{"compound": "clean GaN(000-1)-(2×2) surface with Ga adatoms", "system": "neutral As atom on N's site, lateral cell area of 1.05 nm²", "method": "r2SCAN+rVV10", "Bader charge of the As atom (in the top atomic layer (a site that bears an adatom)) [e]": -0.85, "Bader charge of the As atom (in the top atomic layer (a threefold site)) [e]": -0.73, "Bader charge of the As atom in the third atomic layer [e]": -0.99, "Bader charge of the As atom in the fifth atomic layer [e]": -1.01}